Computed values

[PET-OMAD-S (machine-learned potential)] monoclinic In3Al3PSb5 (#6): shear modulus (Hill average) = 22.02 GPa, Young's modulus (Hill average) = 57.40 GPa
[MACE-MPA-0 (machine-learned potential)] monoclinic Zn2InAl3O8 (#8): shear modulus (Hill average) = 46.40 GPa, Young's modulus (Hill average) = 122.6 GPa